{"compound": "uncovered cubic TaN(100) in a distorted form", "system": "reaction hexyne → C6H10* (in which its C bonds to the surface's N; hexyne = 3-hexyne), supercell area of 1.54 nm²", "method": "optB88-vdW//r2SCAN+rVV10", "remark": "not checked against measurements; a structure isn't fully relaxed; its electronic state is in doubt; the ideal slab's distortion is peculiar to this cell", "reaction energy (from the separated reactants to the adsorbed products, with the surface annealed) [eV]": -1.88}
{"compound": "clean Cu(111)", "system": "reaction [C6H4N3]* + Ru(tmm)(CO)3 → [C6H4N3]Ru(tmm)(CO)2* + CO (Ru(tmm)(CO)3 = tricarbonyl(trimethylenemethane)ruthenium) at a full inhibitor layer of benzotriazole (bound by benzotriazole → C6H4N3* + ½ H2; 4.7 per nm²), less one molecule per cell,, 1.48 nm² surface unit cell, gas-phase pressure of 10 Pa", "method": "transition-state theory on rev-vdW-DF2//r2SCAN+rVV10", "remark": "not checked against measurements; with estimated vibrations", "log10 of the net rate per site in s⁻¹, ignoring competing reactions (150 °C)": -24.4, "log10 of the net rate per site in s⁻¹, ignoring competing reactions (250 °C)": -20.0, "log10 of the net rate per site in s⁻¹, ignoring competing reactions (350 °C)": -16.9}
{"compound": "Cl-terminated α-cristobalite SiO2(101) (4.9 Cl/nm²)", "system": "reaction RuCp2 → Ru(C5H5)* + C5H5* (opening one of the surface's Si-O bonds; RuCp2 = bis(cyclopentadienyl)ruthenium), supercell area of 1.63 nm²", "method": "ωB97M-V//r2SCAN+rVV10", "remark": "not checked against measurements; other bonds change too", "reaction energy (from the separated reactants to the adsorbed products) [eV]": 5.16}
{"compound": "a-HfO2 (6.7 OH/nm²)", "system": "reaction [C6H6N]* + HfCp(OMe)3 → OMe* + [C6H6N]Hf(C5H5)(OMe)2 (HfCp(OMe)3 = (cyclopentadienyl)trimethoxohafnium) at a full inhibitor layer of aniline (bound by aniline + OH* → C6H6N* + H2O; 4.2 per nm²), less one molecule per cell,, 1.19 nm² surface unit cell, gas-phase pressure of 10 Pa", "method": "transition-state theory on HSE06-D3(BJ)//r2SCAN+rVV10", "remark": "not checked against measurements; from a constrained structure, not a true saddle; in the adsorbed product the ligand only bridges to the surface; one patch of a glass that a learned potential made; the products lie above the transition state; with estimated vibrations", "log10 of the net rate per site in s⁻¹, ignoring competing reactions (150 °C)": -11.8, "log10 of the net rate per site in s⁻¹, ignoring competing reactions (250 °C)": -11.4, "log10 of the net rate per site in s⁻¹, ignoring competing reactions (350 °C)": -11.1}
{"compound": "bare W(110)", "system": "reaction AlEt3 → C6H14Al* + H* (by C-H scission; AlEt3 = triethylaluminium) at a full inhibitor layer of aniline (bound by aniline → C6H6N* + ½ H2; 2.7 per nm²), 1.48 nm² cell, gas at 10 Pa", "method": "transition-state theory on r2SCAN+rVV10", "remark": "not checked against measurements; an unconfirmed saddle; the inhibitors move aside, over an unknown barrier; with estimated vibrations", "log10 of the prefactor of the reaction from the adsorbed state in s⁻¹ (250 °C)": 13.0, "log10 of the rate constant of the reaction from the adsorbed state in s⁻¹ (250 °C)": -2.7}
{"compound": "clean TiN(100) surface", "system": "dicarbonyl(methylcyclopentadienyl)(nitrosyl)molybdenum adsorbed on a full inhibitor layer of bis(dimethylamino)dimethylsilane (bound by SiMe2(NMe2)2 → SiC4H12N* + C2H6N*; 1.1 per nm²), 1.78 nm² surface unit cell, gas-phase pressure of 10 Pa", "method": "transition-state theory on r2SCAN+rVV10", "remark": "not checked against measurements; it binds more strongly between the inhibitors; with estimated vibrations", "log10 of the equilibrium fractional coverage by the intact molecule, ignoring reactions (250 °C)": -1.7}
{"compound": "clean Ru(10-10)", "system": "reaction Ru(EtCp)2 → C14H17Ru* + H* (by C-H scission; Ru(EtCp)2 = bis(ethylcyclopentadienyl)ruthenium) at a full inhibitor layer of aniline (bound by aniline → C6H6N* + ½ H2; 3.3 per nm²), supercell area of 0.92 nm²", "method": "optB88-vdW//r2SCAN+rVV10", "remark": "not checked against measurements; its electronic state is in doubt; r2SCAN+rVV10's magnetism here may be an artefact; the inhibitors move aside, over an unknown barrier", "transition-state energy (relative to the separated reactants) [eV]": 0.90, "shift of the transition-state energy by the inhibitor (inhibited less uninhibited surface, each at its best site) [eV]": 4.04, "reaction energy (from the separated reactants to the adsorbed products) [eV]": 0.53}